Computed values

According to DFT (PBE), a free-standing 2D crystal of Mn2SbPSe6 (remark: doubtful: the cell and its end members may not have kept one structure) has an energy of mixing from MnPSe3 and MnSbSe3 as such sheets of -2.566 meV/atom.